LAK on r2SCAN geometries predicts that an O atom (bonded to 1 Ga and 2 Zn; 3.76 Å from the defect) at interstitial H (charge +1; as a hydroxyl; nearest metals Ga at 2.4 Å, Zn at 2.5 Å, Ga at 2.6 Å, Zn at 3.1 Å and Zn at 3.1 Å) in amorphous oxide of Ga and Zn in the atomic ratio 1:1 (remark: such values missed their lab check; a learned potential made the glass; includes a lasting rearrangement of the glass) has a ¹⁷O C_Q of 4.66 MHz.
r2SCAN predicts that an O atom (bonded to 3 Ga at 1.86 to 1.94 Å) in amorphous In-Ga-Zn oxide (In:Ga:Zn = 2:3:1) (defect-free, quenched sample 4) (remark: such values missed their lab check; a learned potential made the glass) has a ¹⁷O C_Q of 6.28 MHz and an EFG tensor asymmetry of 0.18.